MgSnO2 (Pmm2), Pmm2 order with 75% unlike pairs | LDA | energy relative to the Imma order: 14.33 meV/atom